Calculated properties

We ran RPBE on interstitial O at the coincidence interface of Al3Sc(111) with N-terminated TiN(111) (one solute atom per 0.87 nm², matched at 1:4 surface cells, rotated by 0°, TiN strained by -3.4% and -3.4%) (remark: the same calculation in r2SCAN missed its lab check; an idealized interface, with no sites tried inside the TiN; the fracture surfaces are metastable; the conductor would break within itself first) and found that its effect of solute on work of separation, per solute atom, Rice-Wang (positive = cohesion-enhancing, negative = embrittling), Al3Sc-side fracture surface carrying the solute is -0.73 eV. When interstitial N at the RuAl(110)/Si-terminated 3C-SiC(111) interface (1 solute per 1.64 nm², 13:20 surface unit cell match, twist angle 16.1°, SiC strain 0.8% and -1.3%) is calculated with PBEsol (remark: the same calculation in r2SCAN missed its lab check; an idealized interface, with no sites tried inside the SiC; includes a transfer of charge that parted faces wouldn't have), the effect of solute on work of separation, per solute atom, Rice-Wang (positive = cohesion-enhancing, negative = embrittling), SiC-side fracture surface carrying the solute is -0.84 eV. When N at the coincidence interface of Cu(111) with N-terminated WC-type TaN(0001) (1 solute per 0.66 nm², 4:3 surface unit cell match, twist angle 30°, TaN strain -0.6% and -0.6%) is calculated with r2SCAN (remark: this method missed its lab check; an idealized interface, with no sites tried inside the TaN; the fracture surfaces are metastable), the Rice-Wang embrittlement energy per solute atom, signed negative for embrittlers and positive for cohesion enhancers, solute ending up on the Cu fracture surface is -0.62 eV and the change in the Griffith work of interfacial separation due to the solute (solute on the Cu fracture surface) is -0.15 J/m². We ran PBEsol on Ni at the Σ5 (310)[001] symmetric tilt grain boundary in fcc Cu (one solute atom per 0.81 nm²) (remark: only its sign in r2SCAN was checked against measurements) and found that its Rice-Wang embrittlement energy per solute atom, signed negative for embrittlers and positive for cohesion enhancers, solute at its lowest-energy site on either fracture surface is -0.01 eV. When Ag at the bcc Mo Σ17 (530)[001] symmetric tilt grain boundary (1 solute atom per 0.87 nm²) is calculated with RPBE (remark: only its sign in r2SCAN was checked against measurements), the effect of solute on work of separation, per solute atom, Rice-Wang (positive = cohesion-enhancing, negative = embrittling), without solute rearrangement to other surface sites is -0.69 eV. When Mn at the coincidence interface of Cu(111) with C-terminated 3C-SiC(-1-1-1) (one solute atom per 0.72 nm², matched at 13:9 surface cells, rotated by 13.9°, SiC strained by -1.4% and -1.4%) is calculated with PBEsol (remark: the same calculation in r2SCAN missed its lab check; an idealized interface, with no sites tried inside the SiC; includes a transfer of charge that parted faces wouldn't have), the effect of solute on work of separation, per solute atom, Rice-Wang (positive = cohesion-enhancing, negative = embrittling), SiC-side fracture surface carrying the solute is -1.04 eV. We ran PBEsol on H interstitial at the (101)[010] symmetric tilt GB in θ-CuAl2 (1 solute atom per 0.92 nm²) (remark: not checked against measurements; a lower structure of the clean boundary exists) and found that its Rice-Wang embrittlement energy per solute atom, signed negative for embrittlers and positive for cohesion enhancers, solute at its lowest-energy site on either fracture surface is -0.62 eV. When interstitial O at the coincidence interface of B20 CoSi(001) with two sheets of graphene (one solute atom per 0.77 nm², matched at 4:15 surface cells, rotated by 15°, graphene strained by 0.8% and -3%) is calculated with r2SCAN+rVV10 (remark: the same calculation in r2SCAN missed its lab check; an idealized interface, with no sites tried inside the graphene; may not be fully relaxed; the host has moments that may be an artifact; the interface was relaxed in a higher electronic state), the effect of solute on work of separation, per solute atom, Rice-Wang (positive = cohesion-enhancing, negative = embrittling), CoSi-side fracture surface carrying the solute is -0.29 eV and the change in interfacial work of separation ΔW_sep per area, solute on the CoSi side after fracture is -0.06 J/m². When titanium at the coincidence-lattice interface of copper (111) with the nitrogen-terminated (111) face of TiN (1 solute per 0.66 nm², 4:3 surface unit cell match, twist angle 30°, TiN strain -2.4% and -2.4%) is calculated with RPBE (remark: the same calculation in r2SCAN missed its lab check; an idealized interface, with no sites tried inside the TiN; the two sides sheared, so it depends on the coverage), the effect of solute on work of separation, per solute atom, Rice-Wang (positive = cohesion-enhancing, negative = embrittling), TiN-side fracture surface carrying the solute is -0.77 eV. We ran r2SCAN on interstitial N at the coincidence interface of Si-terminated NiSi2(111) with Ti-terminated TiN(111) (one solute atom per 0.88 nm², matched at 7:12 surface cells, rotated by 10.9°, TiN strained by -2.8% and -2.8%) (remark: this method missed its lab check; an idealized interface, with no sites tried inside the TiN; the conductor would break within itself first) and found that its effect of solute on work of separation, per solute atom, Rice-Wang (positive = cohesion-enhancing, negative = embrittling), TiN-side fracture surface carrying the solute is -1.76 eV and its change in interfacial work of separation ΔW_sep per area, solute on the TiN side after fracture is -0.32 J/m². We ran r2SCAN on B at a Σ = 5 (001) twist boundary in fcc Ir (1 solute atom per 0.74 nm²) (remark: only its sign was checked against measurements) and found that its Rice-Wang embrittlement energy per solute atom, signed negative for embrittlers and positive for cohesion enhancers, solute at its lowest-energy site on either fracture surface is -1.15 eV and its work of separation with solute minus that without, per area (solute at the most stable site of either fracture surface) is -0.25 J/m². We ran RPBE on substitutional Ru on Si sites at the (011) twin boundary of C54-TiSi2 (1 solute atom per 1.13 nm², axes chosen with a < b < c) (remark: not checked against measurements; the fracture surfaces are metastable) and found that its Rice-Wang embrittlement energy per solute atom, signed negative for embrittlers and positive for cohesion enhancers, solute at its lowest-energy site on either fracture surface is -0.77 eV.